DFT results

BaPt2Sb6Sr in Amm2 by PBE => Sr–neighbour distance averaged over the 18 closest atoms 3.799 Å